DFT results

HSE06 gives monoclinic La3Ni4Si2(010) surface (C2/m, #12) (4.0 Å film) a density of states within about 0.2 eV of the Fermi level of 0.444 states/eV per atom.
PBEsol predicts that rhombohedral Sc3Rh4Zn(10-10) surface (R-3m, #166) (3.8 Å film) has a density of states within about 0.2 eV of the Fermi level of 0.551 states/eV per atom.
LDA predicts that tetragonal CoAl3(100) surface (P42/mnm, #136) (9.3 Å film) has a density of states within about 0.2 eV of the Fermi level of 0.518 states/eV per atom.
LDA predicts that hexagonal Sc3ZnAl3Ge2(10-10) surface (P-62m, #189) (17.6 Å film) has a density of states within about 0.2 eV of the Fermi level of 0.478 states/eV per atom.
PBEsol predicts that tetragonal PdTl2(101) surface (I4/mcm, #140) (10.9 Å film) (remark: doubtful) has a density of states within about 0.2 eV of the Fermi level of 0.496 states/eV per atom.
vdW-DF-C09 predicts that V2IrC (P63/mmc) has a density of states within about 0.2 eV of the Fermi level of 0.622 states/eV per atom.
PBEsol gives B19 WIr(001) surface (14.4 Å film) a density of states within about 0.2 eV of the Fermi level of 0.788 states/eV per atom.
HSE06 gives rhombohedral PtNi2Sn4 (R-3m, #166) a density of states within about 0.2 eV of the Fermi level of 0.265 states/eV per atom.
HSE06 predicts that hexagonal Au2Ga2Sb(0001) surface (P63/mmc, #194) (19.2 Å film) (remark: doubtful) has a density of states within about 0.2 eV of the Fermi level of 0.229 states/eV per atom.
HSE06 gives rhombohedral CoNiCu2(11-20) surface (R-3m, #166) (4.9 Å film) (remark: doubtful: the cells may be in different spin or electronic states, so their differences needn't come from the stated change) a density of states within about 0.2 eV of the Fermi level of 0.324 states/eV per atom, a spin polarisation near the Fermi level of 11.15 % and a largest spin moment on one atom of 2.073 μB.
r2SCAN predicts that B2 TiRu(110) surface (Pm-3m, #221) (6.5 Å film) has a density of states within about 0.2 eV of the Fermi level of 0.657 states/eV per atom.
HSE06 gives monoclinic InGa3AsSb3(010) surface (Cm, #8) (13.8 Å film) (remark: doubtful) a density of states within about 0.2 eV of the Fermi level of 0.330 states/eV per atom.
PBEsol gives the (11-20) surface of Nb3TiC2Ge2 (P3m1) (6.3 Å film) a density of states within about 0.2 eV of the Fermi level of 0.508 states/eV per atom.
r2SCAN gives the (100) surface of SrScHfPt2 (I-4m2) (4.5 Å film) a density of states within about 0.2 eV of the Fermi level of 1.005 states/eV per atom.
PBEsol gives rhombohedral SrCuBi (R3m, #160) a density of states within about 0.2 eV of the Fermi level of 0.185 states/eV per atom, a shear modulus (Hill average) of 21.99 GPa, a Young's modulus (Hill average) of 56.24 GPa, an elastic constant C11 of 100.7 GPa, an elastic constant C12 of 32.30 GPa and an elastic constant C13 of 22.53 GPa.
HISS gives tetragonal Ag4Sn(110) surface (I4/m, #87) (13.8 Å film) a density of states within about 0.2 eV of the Fermi level of 0.247 states/eV per atom.
r2SCAN+SOC predicts that cubic WRu2Zn(110) surface (Fm-3m, #225) (4.3 Å film) has a density of states within about 0.2 eV of the Fermi level of 0.825 states/eV per atom.
PBEsol predicts that the (100) surface of MnPt7Si2 (I4/mmm) (5.9 Å film) (remark: not the ground state) has a density of states within about 0.2 eV of the Fermi level of 0.607 states/eV per atom, a spin polarisation near the Fermi level of 11.87 % and a largest spin moment on one atom of 4.066 μB.
PBEsol predicts that a film with its surfaces parallel to the (101) planes of WRh3Al2 (about 11 Å thick ({301} on the underlying tetragonal axes), with Ti for the outermost Al) has a density of states within about 0.2 eV of the Fermi level of 0.626 states/eV per atom.
r2SCAN+SOC predicts that monoclinic V7W2Mo2(100) surface (C2/m, #12) (16.2 Å film) has a density of states within about 0.2 eV of the Fermi level of 1.036 states/eV per atom.
PBEsol predicts that tetragonal Ta3Al2 (P4/mbm, #127) has a density of states within about 0.2 eV of the Fermi level of 0.312 states/eV per atom.
r2SCAN+D3(BJ) gives a nanosheet of monoclinic CuClI (C2/m, #12) (2 layers) a density of states within about 0.2 eV of the Fermi level of 0.626 states/eV per atom.
PBEsol gives orthorhombic CaZn2GaAl (Imm2, #44) a density of states within about 0.2 eV of the Fermi level of 0.358 states/eV per atom.
PBEsol gives tetragonal Mg5Pd4Sn (P4/mmm, #123) a density of states within about 0.2 eV of the Fermi level of 0.333 states/eV per atom.
r2SCAN predicts that orthorhombic MnRu3 (Pmmn, #59) has a density of states within about 0.2 eV of the Fermi level of 0.891 states/eV per atom.
HISS gives tetragonal Nb8Co(100) surface (I4/mmm, #139) (9.6 Å film) a density of states within about 0.2 eV of the Fermi level of 0.605 states/eV per atom, a spin polarisation near the Fermi level of 4.08 % and a largest spin moment on one atom of 1.894 μB.
r2SCAN+rVV10 predicts that trigonal Ni2CuAl2 (P3m1, #156) has a density of states within about 0.2 eV of the Fermi level of 0.498 states/eV per atom.
r2SCAN predicts that L21 TiPd2In(110) surface (6.7 Å film) has a density of states within about 0.2 eV of the Fermi level of 0.777 states/eV per atom.
HSE06 predicts that tetragonal FeCoZn(100) surface (I4mm, #107) (11.4 Å film) has a density of states within about 0.2 eV of the Fermi level of 0.230 states/eV per atom, a spin polarisation near the Fermi level of 5.90 % and a largest spin moment on one atom of 3.311 μB.
PBEsol gives a film with its surfaces parallel to the (001) planes of ZrTi3Nb3 (about 15 Å thick (on the ordered crystal's own axes), with Ta for the outermost Zr) a density of states within about 0.2 eV of the Fermi level of 1.413 states/eV per atom.
LDA predicts that a nanosheet of monoclinic KOsOBr4 (C2/m, #12) (1 layer) (remark: doubtful) has a density of states within about 0.2 eV of the Fermi level of 1.154 states/eV per atom and a largest spin moment on one atom of 0.000 μB.
PBEsol+SOC predicts that tetragonal NdZnAsO (P4/nmm, #129) has a density of states within about 0.2 eV of the Fermi level of 1.054 states/eV per atom, a largest spin moment on one atom of 2.835 μB and a largest orbital moment on one atom, in size of 2.220 μB.